Computed values

We ran HSE06 on the Sn2Au3Pd2(100) surface in No. 12 (film 4.6 angstroms in thickness) (remark: doubtful: it includes the strain energy of another functional's geometry) and found that its surface energy per unit area is 1.02 J m-2.

When a Te_Se center in ZnHgSSe in No. 17 (x_Te = 12.5%) is calculated with HSE06, the calculated largest gap near EF is 1.065 eV and the calculated energy gap between occupied and unoccupied states is 1.065 eV.

We ran BEEF-vdW on the InYSe3(010) surface in No. 11 (film 8.3 angstroms in thickness) and found that its conduction band minimum below the vacuum level is 4.38 eV.

We ran HSE06 on SrBaSi in No. 62 and found that its formation energy per atom is -0.41 eV atom⁻¹.

When Se substituting for Te in SnTe2 in Pa-3 (1 in 16) is calculated with r²SCAN, the lattice parameter a is 7.545 Å, the doped-site bond distance d_avg, averaged over the 4 nearest neighbours is 3.007 Å and the relative variation of the volume per atom is -2.810 %.

We ran PBEsol on a neutral B interstitial in Ti2PtSi2 in P4/mbm (30-atom cell, from the pure elements) and found that its E_form is 0.83 eV.

When a Pt_Nb center (12-fold site) in Nb5Se4 in No. 87 (x_Pt = 10%) is calculated with r²SCAN, the DOS near EF (about ±0.4 eV) is 0.499 states/eV per atom.

We ran r²SCAN+D3(BJ)-ATM on the Cd3STe2(11-20) surface in No. 156 (film 4.4 angstroms in thickness) and found that its surface energy per unit area is 0.31 J m-2.